Simulation summary

compound & space group & case & functional & remark & result \\
\hline
monoclinic ZrO2 & P21/c & Ba on Zr's site, charge -1, spin 1/2, about C1 symmetry, nucleus: O with 2 Zr at 2.01 to 2.08 Å, 1 O at 2.05 Å and 1 Ba at 2.46 Å, 2.05 Å from the atom with the most spin & PBEsol on HSE06 geometries & this charge is never the stable one & ¹⁷O isotropic hyperfine coupling constant -45.5 MHz; electron–nuclear dipolar coupling constant T for ¹⁷O (A∥ = A$_{iso}$ + 2T) -65.9 MHz; ¹⁷O quadrupole coupling constant -5.85 MHz; local spin population from Voronoi analysis 0.408 electrons \\
MgO & Fm-3m & B on Mg's site next to N on O's site, charge +1, spin 1/2, about Cs symmetry, nucleus: O with 1 B at 1.41 Å and 4 Mg at 2.16 to 2.25 Å, 2.44 Å from the atom with the most spin, mean of 2 alike & HSE06 & this charge is never the stable one & ¹⁷O isotropic hyperfine coupling constant -5.29 MHz; electron–nuclear dipolar coupling constant T for ¹⁷O (A∥ = A$_{iso}$ + 2T) -6.61 MHz; ¹⁷O quadrupole coupling constant -4.08 MHz; asymmetry parameter η 0.50; local spin population from Voronoi analysis 0.034 electrons; local s-channel spin population (PAW-sphere projection) 0.001 electrons \\
wurtzite zinc oxide & - & copper–sodium defect pair (Cu$_\text{Zn}$–Na$_\text{Zn}$), charge 0, spin 1, about Cs symmetry, nucleus: O with 1 Cu at 1.89 Å and 3 Zn at 2.02 to 2.04 Å, 1.89 Å from the atom with the most spin, mean of 2 alike & PBEsol on HSE06 geometries & - & ¹⁷O isotropic hyperfine coupling constant -15.7 MHz; electron–nuclear dipolar coupling constant T for ¹⁷O (A∥ = A$_{iso}$ + 2T) -13.0 MHz; ¹⁷O quadrupole coupling constant -2.84 MHz; local spin population from Voronoi analysis 0.194 electrons \\
tetragonal zirconium silicate (ZrSiO$_{4}$) & I4$_{1}$/amd & vacancy–hydrogen defect pair (V$_\text{O}$–H$_\text{i}$), charge -2, spin 1/2, about C1 symmetry, nucleus: O with 1 Si at 1.62 Å and 2 Zr at 2.10 to 2.29 Å, 2.29 Å from the atom with the most spin & r2SCAN on HSE06 geometries & in a test radical the isotropic part was over 25% off the all-electron value & ¹⁷O isotropic hyperfine coupling constant -7.23 MHz; electron–nuclear dipolar coupling constant T for ¹⁷O (A∥ = A$_{iso}$ + 2T) -3.31 MHz \\
low quartz (silica) & - & hafnium–oxygen defect pair (Hf$_\text{Si}$–O$_\text{i}$), charge +2, spin 1, about C1 symmetry, nucleus: O with 1 O at 1.22 Å, part of the defect and with the most spin & DD-PBE0 on HSE06 geometries & - & ¹⁷O isotropic hyperfine coupling constant -57.1 MHz; electron–nuclear dipolar coupling constant T for ¹⁷O (A∥ = A$_{iso}$ + 2T) 58.8 MHz; ¹⁷O quadrupole coupling constant -7.50 MHz; local spin population from Voronoi analysis 1.217 electrons \\
zircon-type hafnium silicate & - & yttrium–yttrium defect pair (Y$_\text{Hf}$–Y$_\text{Hf}$), charge 0, spin 1, about C2h symmetry, nucleus: O with 1 Si at 1.59 Å, 1 Hf at 2.10 Å and 1 Y at 2.36 Å, 2.49 Å from the atom with the most spin, mean of 2 alike & PBEsol on HSE06 geometries & - & ¹⁷O isotropic hyperfine coupling constant -0.01 MHz; electron–nuclear dipolar coupling constant T for ¹⁷O (A∥ = A$_{iso}$ + 2T) -3.02 MHz; ¹⁷O quadrupole coupling constant -2.66 MHz; local spin population from Voronoi analysis 0.039 electrons \\
monoclinic HfO2 & P21/c & Sn on Hf's site next to interstitial O, charge -1, spin 1/2, about C1 symmetry, nucleus: O with 3 Hf at 2.04 to 2.14 Å, 2.5 Å from the atom with the most spin & HSE06 & this charge is never the stable one & ¹⁷O isotropic hyperfine coupling constant -8.79 MHz; electron–nuclear dipolar coupling constant T for ¹⁷O (A∥ = A$_{iso}$ + 2T) -6.23 MHz; ¹⁷O quadrupole coupling constant 1.06 MHz; asymmetry parameter η 0.78; local spin population from Voronoi analysis 0.034 electrons; local s-channel spin population (PAW-sphere projection) 0.001 electrons \\
alpha-Al2O3 & R-3c & interstitial Ag, charge 0, spin 1/2, about C3 symmetry, nucleus: O with 3 Al at 1.80 to 1.90 Å and 1 Ag at 2.22 Å, 2.46 Å from the atom with the most spin, mean of 3 alike & HSE06 & this charge is never the stable one & ¹⁷O isotropic hyperfine coupling constant -150 MHz; electron–nuclear dipolar coupling constant T for ¹⁷O (A∥ = A$_{iso}$ + 2T) -16.0 MHz; ¹⁷O quadrupole coupling constant 2.52 MHz; asymmetry parameter η 0.85; local spin population from Voronoi analysis 0.108 electrons; local s-channel spin population (PAW-sphere projection) 0.016 electrons \\
monoclinic IGZO (InGaZnO$_{4}$) & P2/m & lithium–zinc defect pair (Li$_\text{Zn}$–Zn$_\text{Ga}$), Ga and Zn ordered in rows, charge +1, spin 3/2, about C1 symmetry, nucleus: O with 1 Ga at 1.91 Å, 1 Li at 1.97 Å and 1 Zn at 2.03 Å, with the most spin & HSE06 & - & ¹⁷O isotropic hyperfine coupling constant -16.8 MHz; electron–nuclear dipolar coupling constant T for ¹⁷O (A∥ = A$_{iso}$ + 2T) -42.0 MHz; ¹⁷O quadrupole coupling constant -13.7 MHz; asymmetry parameter η 0.35; local spin population from Voronoi analysis 0.835 electrons; local s-channel spin population (PAW-sphere projection) 0.012 electrons \\
HZO (HfZrO$_{4}$) & Pc & zinc substituting for hafnium (Zn$_\text{Hf}$), polar orthorhombic phase, Hf and Zr in alternate (001) planes, charge -1, spin 1/2, about C1 symmetry, nucleus: O with 2 Hf at 2.02 to 2.22 Å and 1 Zr at 2.17 Å, 2.59 Å from the atom with the most spin & DD-PBE0 on HSE06 geometries & this charge is never the stable one & ¹⁷O isotropic hyperfine coupling constant -13.5 MHz; electron–nuclear dipolar coupling constant T for ¹⁷O (A∥ = A$_{iso}$ + 2T) -13.9 MHz; ¹⁷O quadrupole coupling constant 1.83 MHz; local spin population from Voronoi analysis 0.080 electrons \\
sinoite (disilicon dinitride oxide) & - & nickel substituting for silicon (Ni$_\text{Si}$), charge -2, spin 1, about C1 symmetry, nucleus: O with 1 Si at 1.57 Å and 1 Ni at 1.88 Å, 1.88 Å from the atom with the most spin & PBEsol on HSE06 geometries & - & ¹⁷O isotropic hyperfine coupling constant -16.7 MHz; electron–nuclear dipolar coupling constant T for ¹⁷O (A∥ = A$_{iso}$ + 2T) -3.46 MHz; ¹⁷O quadrupole coupling constant -2.46 MHz; local spin population from Voronoi analysis 0.080 electrons \\
cubic yttrium oxide & - & copper substituting for yttrium (Cu$_\text{Y}$), charge +2, spin 1, on the Y site with 6 O at a mean 2.28 Å, about C1 symmetry, nucleus: O with 1 Cu at 1.90 Å and 3 Y at 2.30 to 2.51 Å, 2.94 Å from the atom with the most spin & PBEsol on HSE06 geometries & a lower, rearranged state exists & ¹⁷O isotropic hyperfine coupling constant -2.90 MHz; electron–nuclear dipolar coupling constant T for ¹⁷O (A∥ = A$_{iso}$ + 2T) -5.62 MHz; ¹⁷O quadrupole coupling constant -6.67 MHz; local spin population from Voronoi analysis 0.071 electrons \\